DFT results

compound; space group; case; theory; E_vac − E_VBM [eV]; experiment
Ta4Rh5Sb5; I-4; (120) surface, ending in Ta4Rh5Sb5 over Ta4Rh5Sb5, from the bulk band edges; DFT-r2SCAN; 4.86; -
PbS (010) surface; Cmcm; outermost layer Pb, subsurface S, from the bulk band edges; DFT-HSE06; 4.63; PbS (Fm-3m): ionisation energy = 5 eV (photoemission threshold)
LiAuS (111) surface; Fddd; outermost layer half a layer of Au, subsurface Li, from the bulk band edges; DFT-r2SCAN; 5.15; -
KZn(HPO4)(H2PO4)·H2O; P-1; (110) surface, ending in H (out of HO) over H (out of HO), O (out of HO), K, O (out of HO) and H2PO, from the bulk band edges; DFT-r2SCAN; 5.80; -
Gd₂GeO₅ (001) surface; Pnma; outermost layer O, subsurface Gd, from the bulk band edges; DFT-r2SCAN; 5.58; -
Ag3PS4; Pmn21; (100) surface, ending in AgS over AgPS2, from the bulk band edges; DFT-HSE06; 6.07; -
Cs₂NaAl₃F₁₂ (011̄2) surface; R3̄m; outermost layer 2 F, subsurface F, from the bulk band edges; DFT-r2SCAN; 9.21; -
Sr₂Cu₂ZnO₂S₂ (103) surface; I4/mmm; outermost layer ZnO, subsurface Sr, from the bulk band edges; DFT-HSE06; 4.33; -